Simulation summary

## GaInLaY (F4̄3m), (110) facet, slab thickness = 5.3 Å
HSE06 results
electron work function: 3.1 eV